| Crystal | Symmetry | Case | Method | Calculated smallest direct gap [eV] | experiment |
|---|---|---|---|---|---|
| cesium orthovanadate | Imm2 | on the lattice of Tl3VO4 | r²SCAN | 4.612 | - |
| Ba4N2HBr | R-3m | +1.5% biaxial strain in the (0001) plane | r2SCANh+SOC | 1.978 | - |
| Sr2P2O7 | C2/m | +3.38% shear strain between [001] and [010] | r2SCAN+D4 | 5.857 | - |
| YGaCO | R-3m | -4.5% uniaxial strain along [1-100], other dimensions held | DD-r2SCANH | 2.565 | - |
| wurtzite SiGe | - | at 3 GPa | TASK | 1.341 | - |
| LuC3O6H3 | R3m | - | HSE06 | 5.810 | - |
| AuSH | P-1 | - | HISS | 2.420 | - |
| Rb2LiTlI4 | P2/m | - | r2SCAN+rVV10+SOC | 3.356 | - |
| YHf2TaO8 | I-4m2 | on the lattice of YGe2TaO8 | DD-RSH-CAM | 6.279 | - |
| KTlInNbTe4 | I222 | - | LDA | 1.064 | - |
| 4H-SnS2 | P63mc | +4.5% biaxial strain in the (0001) plane, other dimensions held | LDA | 0.463 | unstrained SnS2 (CdI2 type, P-3m1): smallest direct gap 2.88 eV (single crystal, forbidden direct transitions, optical absorption) |
| Au2Sc2SeS3 | Cm | - | DD-PBE0 | 2.393 | - |
| HgPtCl6 | C2/m | +3% uniaxial strain along [001], other dimensions held | rVV10 | 1.141 | - |
| NaAlGeO4 | I-4 | on the lattice of NaGaGeO4 | DD-RSH-CAM | 8.984 | - |
| C2BrNO | P-1 | - | DD-PBE0 | 6.957 | - |
| Li5NBr2 | Immm | at 8 GPa | HSE06 | 3.519 | - |